Computed values

Tc2Al (space group I4/mmm) by r²SCAN -> cell volume per atom 13.9 Å3/atom
tetragonal PtIn₂Se₅ (space group I4̄m2) by r²SCAN -> magnetic moment 0.00 μB/atom
Mn2Fe3Ge (space group P63/mmc), (11-22) surface by r²SCAN -> surface energy γ 1.79 J/m^2
orthorhombic Ta₆Nb₅Ir (space group Immm) by r²SCAN -> bulk elastic modulus 206 GPa
triclinic AlHfBO₅ (space group P1̄) by the learned potential PET-MAD, at its own relaxed structure and not DFT's -> MLIP-relaxed volume 9.81 Å3/atom, MLIP formation energy (MLIP-relaxed structures) -3.169 eV per atom, ΔE_MLIP vs. competing phases (all phases MLIP-relaxed) 116 meV/atom
monoclinic SnSi₅ (space group P2₁/m) by r²SCAN -> density ρ 3.25 g cm⁻³, energy above the lowest-energy combination of other phases 54 meV/atom, atomization energy per atom 4.38 eV per atom, DOS at E_F 0.07 per eV per atom
CaGa2P2 (space group P63/mmc) by r²SCAN -> cell volume per atom 20.9 Å3/atom
Sc2WN4 (space group P2/c) by r²SCAN -> ΔE_f -1.28 eV per atom